Simulation summary

InGaZnO4 (amorphous), reaction Ga-O + H2O → Ga-OH + H-O of one molecule with one Ga-O bond, transition state, 1.84 Å bond chosen as representative, attacked GaO_4 site, leaving O bound to 2 Ga and 1 Zn at 115° and 122° to the reacting bond by r2SCAN+rVV10 (remark: a learned potential made the glass; other bonds change too; the attacked bond doesn't fully break; a higher saddle may lie on the way) -> imaginary wavenumber with the rest of the glass held still 614 cm-1, distance from the attacked Ga to the leaving O 1.98 Å, distance from the attacked Ga to the molecule's O 2.26 Å, distance from the molecule's O to the transferred H 1.22 Å, distance from the leaving O to the transferred H 1.23 Å
4H-CSi, defect pair of a substitutional Sc impurity at the Si site and a C self-interstitial (Sc_Si–C_i), 4H polytype, charge +1, on the Si site with 4 C at 1.88 to 1.89 Å and the C site with 4 Si at 1.89 Å, atom: Sc with 6 C at 2.07 to 2.70 Å and 3 Si at 2.69 Å, part of the defect by r2SCAN ΔSCF (remark: such values missed their lab check, which had only other elements) -> core-level Sc 2p binding-energy shift (relative to Sc on Si's site at charge -1) 0.69 eV, initial-state part of the Sc 2p shift (relative to Sc on Si's site at charge -1) 0.75 eV, final-state (screening) part of the Sc 2p shift (relative to Sc on Si's site at charge -1) -0.06 eV
Sr/Hf co-substituted wurtzite GaN with cation-site fractions of 8.33% Sr and 8.33% Hf, unstressed, disorder represented by a single Ga40Sr4Hf4N48 quasirandom cell by r2SCAN+rVV10 -> density 6.407 g/cm³, effective polar phonon frequency (perpendicular to c) 508 cm-1, effective polar phonon frequency (along c) 468 cm-1
α-cristobalite SiO2(101) with a single-silanol surface concentration of 4.9 × 10¹⁴ cm⁻², reaction O-Sn(NMe2)3* + H2 → O-SnH(NMe2)2* + HNMe2 (co-reactant's ligand exchange; following O-H* + Sn(NMe2)4 → O-Sn(NMe2)3* + HNMe2; the grafted Sn is bonded to one O of the surface), simulation cell of area 1.63 nm² by r2SCAN+rVV10 -> H-N distance at the transition state (a bond that the reaction forms) 1.38 Å, Sn-H distance at the transition state (a bond that the reaction forms) 2.23 Å, H-H distance at the transition state (a bond that the reaction breaks) 0.99 Å, Sn-N distance at the transition state (a bond that the reaction breaks) 2.15 Å, lower bound on the transition state's imaginary frequency 1202 cm-1
bare tetragonal SrTiO3(001), SrO-ended, ordered monolayer of the thiol C18H38S (R-SH → RS* + H*, R = octadecyl, H* on a surface anion), 3.3 molecules per nm², 1 per cell by BEEF-vdW on rev-vdW-DF2 geometries (remark: not checked against measurements) -> reaction energy per molecule (from the uncoated surface and the gas, negative if favourable) -2.37 eV
amorphous Ga-Zn oxide (Ga:Zn = 1:5), O atom (bonded to 4 Zn; 3.09 Å from the defect) at interstitial H (charge -1; as H on metal; nearest metals Zn at 1.6 Å, Zn at 1.6 Å, Zn at 2.8 Å, Zn at 2.9 Å and Zn at 3.2 Å) by r2SCAN meta-GGA (remark: such values missed their lab check; a learned potential made the glass; usually not the lowest form at this charge; includes a lasting rearrangement of the glass) -> quadrupole coupling C_Q of ¹⁷O -1.82 MHz, field-gradient asymmetry η 0.76
near-interface N_Si in the HfO2/Si(001) system, 8.2 Å from the bottom HfO2/Si(001) interface (interface 2), on the Si side by HSE06 hybrid DFT (remark: one site in one model; this method missed its lab check) -> transition level above valence band of Si (+1/0) 0.38 eV, transition level above valence band of Si (0/-1) 0.94 eV
amorphous Ru72W18C10 (a-Ru72W18C10), liquid-quenched by DFT (PBEsol) (remark: one sample is partly crystalline; a learned potential made the glass) -> typical distance from C to the nearest C 3.48 Å, typical distance from C to the nearest W 2.18 Å, typical distance from C to the nearest Ru 2.01 Å, typical distance from W to the nearest W 2.84 Å, typical distance from W to the nearest Ru 2.53 Å, typical distance from Ru to the nearest Ru 2.55 Å
tetragonal rutile O2Sn, substitutional Mn impurity at the Sn site (MnSn), spin-polarized, total moment 3 μB at charge state 0 and 4 μB at charge state -1 by HSE06 hybrid DFT (remark: the carrier changes its orbital on the way; such barriers missed their lab check, and real ones can be far lower) -> classical capture barrier from the configuration-coordinate curves (electron capture at charge 0) 0.09 eV, Marcus capture barrier (electron capture at charge 0) 0.08 eV, classical capture barrier from the configuration-coordinate curves (hole capture at charge -1) 0.47 eV, Marcus capture barrier (hole capture at charge -1) 0.36 eV
Be-doped Ge (Fd-3m, 3.12 at.% substitutional Be, 1.4×10²¹ cm⁻³), periodic arrangement of neutral dopant atoms, undoped bulk r2SCAN cell dimensions, without spin-orbit coupling, E_CBM evaluated at L by r2SCAN meta-GGA (remark: the same calculation in HSE06 missed its lab check; the band edge that is followed isn't the host's outermost in this method) -> calculated change in the band gap (undoped host with as many holes in jellium) 0.030 eV
amorphous In-Ga-Zn oxide (In:Ga:Zn = 2:1:3), H atom (neighbours In at 1.95 Å (which has 5 O), In at 1.99 Å (5 O); nearest O at 2.78 and 2.80 Å) at an O vacancy holding two H (charge +2; as one H on metal and a hydroxyl; the missing O was bonded to 2 In and 2 Zn; nearest metals In at 2.1 Å, In at 2.2 Å, Zn at 2.6 Å, Zn at 3.1 Å and Zn at 3.2 Å) by LAK on r2SCAN geometries (remark: such values missed their lab check, which had only other elements; a learned potential made the glass; the sign means little, as η is near 1) -> quadrupole coupling C_Q of ²H -0.029 MHz, field-gradient asymmetry η 0.93
H interstitial adjacent to the In-terminated InP(001)/HfO2 interface, 4.5 Å into the InP from interface 2, the lower cation-terminated (001) face of InP against HfO2, bonded to 1 H at charge +1, bonded to 1 In at charge -1 by HSE06 hybrid DFT (remark: one site in one model; a metastable level; its depth differs with its charge; this method missed its lab check; includes rebonding) -> vertical level above valence band of InP (charge 0 to -1) 1.87 eV, relaxation energy after the vertical transition (charge 0 to -1) 0.84 eV, vertical level above valence band of InP (charge -1 to 0) -0.22 eV, relaxation energy after the vertical transition (charge -1 to 0) 1.25 eV, mass-weighted displacement ΔQ between the charge states (0/-1) 16.4 amu^½ Å
the aqueous cleavage of the Ge-H bond of Ge(SiH3)3-H (a cluster model of SiGe) by water (helped by NH3), 3 further explicit waters, etchant at 1 mol/L, direct path with no adduct by ωB97M-V/SMD//B3LYP-D4 (remark: this method missed its lab check) -> Gibbs energy of the reactant complex relative to the separated reactants (25 °C) 25.7 kJ/mol, Gibbs energy of the transition state relative to the separated reactants (Ge-O forms, Ge-H breaks and H transfer, 25 °C) 147.7 kJ/mol, Gibbs energy of the product complex relative to the separated reactants (25 °C) 36.2 kJ/mol
interstitial H near the interface of pseudomorphic Si on Si0.75Ge0.25(001), d = 6.8 Å into Si from interface 1, 2-fold Si coordination for q = +1, 1-fold for q = -1 by HISS (remark: one site in one model; its depth differs with its charge; the same calculation in HSE06 missed its lab check) -> effective correlation energy U (charge 0) -0.22 eV
Al–N bond cleavage in Al(OH)2(H2O)-NH2 (a cluster model of AlN) by OH⁻ in aqueous solution, 1 M etchant, +3 explicit H2O, hydrolytic cleavage by ωB97M-V/C-PCM//B3LYP-D4 (remark: this method missed its lab check; the change with temperature is unreliable; the metal has fewer neighbors than in many solids, so may react far more easily than its film; the metal may hold too few waters; ωB97M-V's barriers on metals are below measured ones) -> log10 of the Eyring rate per bond in s⁻¹ (80 °C, 1 mol/L of etchant) 12.9
bare monoclinic-phase ZrO2 (-111) substrate, Al atom (bonded to 3 C, and to O of the surface) of intact adsorbed AlEt3, adsorbate coverage of 0.75 per nm² by r2SCAN ΔSCF on r2SCAN+rVV10 geometries (remark: its lab check passed, but had no case like this; its calibration, in a metal, may not carry over) -> core-level Al 2p3/2 binding energy (from the vacuum level of the adsorbate-free surface, calibrated to one measured line) 77.18 eV